First-principles data

When grain-boundary diffusion of B in the bcc Mo Σ13 (510)[001] symmetric tilt boundary is calculated with GGA-PBEsol (remark: the same calculation in r2SCAN missed its lab check), the relative stability of substitutional B (energy above the lowest-energy B state there) is 1.84 eV and the energy difference between interstitial B and the most stable state of B there is 0.00 eV.
When interfacial diffusion of B at the Rh(111)/β-Si$_{3}$N$_{4}$(0001) coincidence interface (25:3 coincidence cell, rotation angle 30°, Si$_{3}$N$_{4}$ strained by 2% and 2%) is calculated with r²SCAN (remark: this method missed its lab check; an idealized interface), the relative stability of substitutional B (energy above the lowest-energy B state there) is 0.33 eV and the energy difference between interstitial B and the most stable state of B there is 0.00 eV.
When interfacial diffusion of B at the Rh(111)/TaN(0001) coincidence interface with N-terminated WC-type TaN (16:13 coincidence cell, rotation angle 13.9°, TaN strained by 1.5% and 1.5%) is calculated with RPBE (remark: the same calculation in r2SCAN missed its lab check; an idealized interface), the relative stability of substitutional B (energy above the lowest-energy B state there) is 0.00 eV and the energy difference between interstitial B and the most stable state of B there is 0.07 eV.